DFT results

Crystal & Symmetry & System & Theory & Formation enthalpy [eV] \\
\hline
Ca5CoO6 & C2/m & neutral H interstitial, 36-atom cell, from the pure elements & DFT (r2SCAN) & 0.84 \\